Simulation summary

decomposition of WCl<sub>5</sub>* to WCl<sub>4</sub>* + Cl* over silicon-terminated tetragonal WSi<sub>2</sub>(112) with preadsorbed tungsten (18.5 atoms/nm²), 1.24 nm² surface supercell by RPBE//rev-vdW-DF2 (remark: the layer is metastable; the saddle is mainly another motion than the bond's breaking; further bonds break past the saddle) → saddle-point energy with respect to the gaseous reactant -5.93 eV, difference in gas-referenced transition-state energy between the covered and clean surfaces (covered − clean) -4.58 eV